First-principles data

According to r2SCAN, the chlorine-arsenic pair (Cl_C–As_Si) in 4H-SiC (4H phase, q = 0, Si and C lattice sites with 4 Si–C distances of 1.89–1.90 Å and 4 C–Si distances of 1.88–1.90 Å, respectively) (remark: such values missed their lab check) has an initial-state ΔEB(C 1s), defective minus perfect crystal, for a single atom 2.3 Å from the defect centre (lower signed value of 2 site types there) of 0.66 eV, a carbon 1s initial-state chemical shift in binding energy, referenced to the perfect lattice and averaged over the 2 atoms in the higher-valued of 2 distinct sets lying 2.3 Å from the centre of the defect of 0.73 eV, a mean initial-state C 1s binding energy shift of 2 atoms at 3.4 Å from the defect centre, relative to the pristine crystal of 0.42 eV, a mean initial-state C 1s binding energy shift of 3 atoms at 4.2 Å from the defect centre, relative to the pristine crystal of 0.00 eV and a mean initial-state C 1s binding energy shift of 2 atoms at 4.3 Å from the defect centre, relative to the pristine crystal of 0.35 eV.